DFT results

formula; symmetry; system; functional; remark; result
TiZrHfS3Se3; R3; -; HSE06+D3; -; calculated band gap 0.94 eV
LaZrGe; P4/nmm; -; vdW-DF; -; electronic density of states near the Fermi level (within about 0.4 eV) 1.228 states/eV per atom
VHf2S3Se3; P1; neutral S antisite on the Hf site (next to 4 S and 2 Se), 36-atom supercell; OFR2; -; "electronic density of states near the Fermi level (within about 0.4 eV) 0.288 states/eV per atom; spin polarization near the Fermi level 73.69 %; net μ_spin per cell 4.03 Bohr magnetons; maximum local spin moment 1.305 Bohr magnetons"
GeGaSbSe; P3m1; -; HSE06+D3; doubtful: the cells may differ in a second way, such as a distortion that only some of them made, so their differences needn't come from the stated change; "calculated minimum direct band gap 1.034 eV; harmonic mean of the directional hole effective masses 0.394 m0"
intermetallic Mn3Ga; P63/mmc; (10-10) slab, 8.8 Å slab; HSE12s; "not the ground state; doubtful: the cells may be in different spin or electronic states, so their differences needn't come from the stated change"; net spin moment 2.86 μB per atom
AlGa3P3Sb; Amm2; substitutional Zn impurity at the Al site, 1/4 substitution; r²SCAN; -; substitution energy E_sub 0.72 eV
barium tin oxide Ba2Sn3O8; C2/m; (110) slab, 17.1 Å slab; LDA; -; ionization energy 5.22 eV
Ga8TeSe6S; P3m1; neutral Se vacancy (site 3 of 6), 48-atom cell, from the pure elements; MACE-MPA-0+D3(BJ) (machine-learned potential); doubtful; defect formation enthalpy ΔHf 2.90 eV